DFT results

At the ωB97M-V/SMD//B3LYP-D4 level, HF-induced splitting of Y(OH)2(H2O)-OY(OH)2(H2O) (Y2O3 model cluster) at its Y–O bond with H3O⁺ as co-reactant under aqueous conditions (1 M pre-complexed etchant, +3 explicit H2O, new metal-ligand bond forms first) (remark: this method missed its lab check; includes the metal's uptake of water; the metal may hold too few waters; forms with a further bridge, which can be much lower, were left out) shows a Gibbs free energy of the first transition state (Y-F bond formation) relative to the separated reactants at 25 °C of -183.8 kJ/mol, an intermediate free energy referenced to the free reactants (bond not yet broken, entering group other than water bonded to the metal, 25 °C) of -223.7 kJ/mol, a free energy of the second transition state (Y–O bond breaking) relative to the isolated reactants at 25 °C of -181.2 kJ/mol and a ΔG_PC relative to isolated reactants (T = 25 °C) of -199.5 kJ/mol.

According to PBE0-D3(BJ)/SMD//B3LYP-D4, H2PO4⁻-mediated Al–O bond scission in the Al2O3 model cluster Al(OH)2(H2O)-OAl(OH)2(H2O) in water (pathway with the entering group first bound to the metal, at 1 M etchant with 3 more explicit waters) (remark: this method missed its lab check; includes the metal's uptake of water; the metal may hold too few waters; forms with a further bridge, which can be much lower, were left out) has an activation free energy ΔG‡ from the isolated reactants to TS1 at 25 °C (H transfer with formation of the Al-O bond) of -8.4 kJ/mol and a free energy of the second transition state (Al–O bond breaking) relative to the isolated reactants at 25 °C of -28.5 kJ/mol.

According to ωB97M-V/C-PCM//B3LYP-D4, the reaction Ge(OH)F2-GeH3 + HF2⁻ (Ge-Ge cleavage, aqueous, Ge cluster model) (1 M etchant, 3 more waters treated explicitly, associative channel) (remark: this method missed its lab check; no saddle was found, so a constrained structure stands in for it) has a Gibbs free energy of the first transition state (Ge-F bond formation) relative to the separated reactants at 25 °C of 22.7 kJ/mol.

At the ωB97M-V/C-PCM//B3LYP-D4 level, aqueous cleavage of the Si-H bond of SiH-H at an edge of a ten-atom, H-capped silicon cage mimicking a (100) face, by HF2⁻ (1 M etchant, 3 more waters treated explicitly, associative channel) (remark: this method missed its lab check) shows a Gibbs free energy of the first transition state (Si-F bond formation and 2 H transfers) relative to the separated reactants at 25 °C of 72.9 kJ/mol.

At the ωB97M-V/C-PCM//B3LYP-D4 level, the aqueous cleavage of the Si-O bond of Si-OH at a corner of the cube Si8O12, whose other corners bear H (a cluster model of SiO2) by HF (3 further explicit waters, etchant at 1 mol/L, associative path) (remark: this method missed its lab check) shows a Gibbs free energy of the first transition state (Si-F bond formation and 2 H transfers) relative to the separated reactants at 25 °C of 78.0 kJ/mol, a relative Gibbs energy of intermediate 1 (adduct, 25 °C, separated reactants = 0) of 66.9 kJ/mol, a G_rel of the 2nd TS (2 H transfers, T = 25 °C, zero at isolated reactants) of 74.5 kJ/mol and a G(INT2, adduct) − G(separated reactants) at 25 °C of 48.4 kJ/mol.

At the PBE0-D3(BJ)/SMD//B3LYP-D4 level, the aqueous cleavage of the Ge-Si bond of Ge(SiH3)(OH)F-SiH3 (a cluster model of SiGe) by HF2⁻ (3 further explicit waters, etchant at 1 mol/L, associative path) (remark: this method missed its lab check; no saddle was found, so a constrained structure stands in for it) shows a Gibbs free energy of the first transition state (Ge-F bond formation and 2 H transfers) relative to the separated reactants at 25 °C of 35.7 kJ/mol.

At the ωB97M-V/C-PCM//B3LYP-D4 level, the OH⁻-mediated aqueous cleavage, with N(CH3)4⁺, of the Si-Si bond of SiF2-Si on a cage edge, in a ten-atom silicon cluster model capped with H mimicking a (100) face (3 additional explicit water molecules, 1 M preassociated etchant, associative pathway) (remark: this method missed its lab check; no saddle was found, so a constrained structure stands in for it) shows an activation free energy ΔG‡ from the isolated reactants to TS1 at 25 °C (H transfer with formation of the Si-O bond) of 33.1 kJ/mol.

At the PBE0-D3(BJ)/SMD//B3LYP-D4 level, Si-N bond breaking by acid hydrolysis (H3O⁺, aqueous) in the SiF3-NHSi(CH3)3 cluster model of SiCN (1 M etchant, 3 more waters treated explicitly, associative channel) (remark: this method missed its lab check; in ωB97M-V/SMD it lies below a neighboring minimum, so is no barrier from that side; probably too high, as the hydronium must stay beside the bond) shows a Gibbs free energy of the first transition state (Si-O bond formation) relative to the separated reactants at 25 °C of 49.5 kJ/mol and a free energy of the hydrogen-transfer transition state TS2 with respect to the isolated reactants at 25 °C of 44.5 kJ/mol.